Computed values

According to PET-OMat-S (machine-learned potential), the tin mercury selenide Sn₂HgSe₃ [P3̄m1] has an atomic volume of 26.8 A^3/atom.
At the GGA-PBEsol level, the tungsten rhenium oxide WReO₆ [P4/mmm] shows an atomic volume of 13.6 A^3/atom.